DFT results

cubic Au4ZrMg3 (space group Im-3m, No. 229) by PET-OMat-S (machine-learned potential) (remark: without LO-TO splitting) => maximum zone-center phonon frequency (no LO-TO splitting) 226 cm-1
RuPtAl2 (space group P4/mmm) by optB88-vdW => density of states within about 0.4 eV of the Fermi energy 0.208 states/eV per atom
cubic AuPdTi2 (space group Fm-3m, No. 225) by HSE12s => lowest q = 0 optical phonon frequency ν_opt (minus sign if imaginary) -84.53 cm-1
MgHg2ZnTe4 (space group P3m1), +3.38% shear strain between [11-20] and [0001] by DFT-HSE06 => calculated band gap Eg 0.85 eV
thortveitite-type indium disilicate by DFT-r2SCAN => compression modulus 171 GPa
HoCo3B2 (space group P6/mmm), +3% uniaxial strain along [11-20] by DFT-PBEsol (remark: doubtful: the cells may be in different spin or electronic states, so their differences needn't come from the stated change) => density of states within about 0.2 eV of the Fermi energy 1.032 states/eV per atom, spin polarization near the Fermi level -53.29 %, strain energy -4.246 meV per atom
rhombohedral TlNa2PBr6 (space group R-3, No. 148) by DFT-PBEsol => enthalpy of formation -1.01 eV/atom
orthorhombic PtFrH2 (space group Cmcm, No. 63) by HISS => V/N 23.9 Å3/atom
cubic Zr2Lu2S7 (space group Fd-3m, No. 227) by DFT-r2SCAN => enthalpy of formation -1.82 eV/atom
rhombohedral RhNiF6 (space group R-3, No. 148), biaxially strained by -1.2% in the (0001) plane by DFT-r2SCAN (remark: without LO-TO splitting) => maximum zone-center phonon frequency (no LO-TO splitting) 569 cm-1
AlVPd2 (space group P4/mmm) by mBEEF => density of states within about 0.2 eV of the Fermi energy 0.812 states/eV per atom, mean carrier speed at the Fermi energy 3.406 10⁵ m/s
SrNiCu2 (space group R-3m) by mBEEF => enthalpy of formation -0.07 eV/atom
tetragonal V3Si2 (space group P4/mbm, No. 127) by DFT-PBEsol => density of states within about 0.2 eV of the Fermi energy 0.902 states/eV per atom
orthorhombic AgIrCaBaN (space group Imma, No. 74), biaxially strained by +0.5% in the (001) plane by DFT-PBEsol => lowest q = 0 optical phonon frequency ν_opt (minus sign if imaginary) 15.26 cm-1
Sr2MnSO6 (space group Fm-3m) by PBEsol+DMFT (remark: not the ground state) => maximum PM-phase persistent d-shell moment 4.770 μ_B, largest instantaneous d-shell moment m_inst 4.794 μ_B
orthorhombic InZn3Zr2 (space group Pmm2, No. 25) by SevenNet-0 (machine-learned potential) => compression modulus 95 GPa